At the a mean-field microkinetic model on RPBE//rev-vdW-DF2 (worse than guessing on published processes) level, Mo deposition on an Mo(110) substrate by thermal ALD with sequential exposures to Mo(CO)₆ and then H₂O₂ (doses: 10 Pa for 2 s then 100 Pa for 10 s, with 5 s purges) (remark: this model missed its lab check; the model has no sink for the precursor's carbon, so any that stays limits growth; saturation is unsure, as dense layers rebuild the surface; unlimited, CVD-like growth from an endless supply of gas, with solid Mo2C favoured) shows a net Mo growth per cycle (200 °C) of 110000 atoms/nm², a net Mo growth per cycle (300 °C) of 140000 atoms/nm² and a net Mo growth per cycle (400 °C) of 88000 atoms/nm².